{"compound": "step Al(N(CH3)2)Cl2* → AlCl2* + N(CH3)2* on the Al/Rh-terminated RhAl(110) surface", "method": "r²SCAN+rVV10//rev-vdW-DF2", "remark": "the same calculation in rev-vdW-DF2 missed its lab check", "activation energy from the adsorbed reactant [eV]": 0.67, "apparent activation energy relative to the gas-phase reactant [eV]": -1.94}
{"compound": "RuH(CO) + H⁻ channel of DEA to gaseous RuH2(CO)", "method": "B2GP-PLYP-D3(BJ)//ωB97X-D3(BJ)", "remark": "not checked against measurements", "thermodynamic threshold energy at 0 K [eV]": 2.37}